Calculated properties

## Fe$_{8}$Co$_{2}$Si in No. 12
HSEsol results
computed band gap: 0.00 eV

## Cr$_{2}$InCl$_{6}$ in No. 162
LDA results
density of states within about 0.2 eV of the Fermi level: 0.723 states/eV per atom
spin polarisation near the Fermi level: 100 %
largest spin moment on one atom: 3.241 μB

## Cu$_{2}$SnCl$_{6}$ in No. 148
r²SCAN+rVV10 results
volume: 22.4 Å³ per atom

## Ta$_{3}$Ir in No. 223
PET-OMat-S (machine-learned potential) results
Poisson's ratio (Hill average): 0.306
longitudinal speed of sound in a polycrystal: 4.540 km/s
transverse speed of sound in a polycrystal: 2.400 km/s
elastic Debye temperature: 309.1 K